First-principles data

* LiCoCl3 (P21/m): r2SCAN+U+rVV10 shifted to the HSE06 gap n (λ = 589 nm, E at 4° to c) 1.73, RI at 589 nm (along b) 1.74, n (λ = 589 nm, E nearly ⊥ bc) 1.75
* SnAl2Rh5Y2 (P4/mbm): r2SCAN worst-axis ρ_0λ 160 ×10⁻¹⁶ Ω m²
* AgSeF5 (Cc): r2SCAN Ag 4d PDOS per atom integrated over occupied states 9.9, centre of gravity of the occupied Ag 4d states with respect to the top of the valence band -0.62 eV, Se 4p PDOS per atom integrated over occupied states 1.7, centre of gravity of the occupied Se 4p states with respect to the top of the valence band -6.67 eV, F 2p PDOS per atom integrated over occupied states 5.4, centre of gravity of the occupied F 2p states with respect to the top of the valence band -4.16 eV
* ErNi4B (P6/mmm): r2SCAN optical absorption per unit volume of a small spherical particle in water between 400 and 700 nm 16 μm²/μm³, optical absorption per unit volume of a small spherical particle in water between 700 and 1350 nm 4.5 μm²/μm³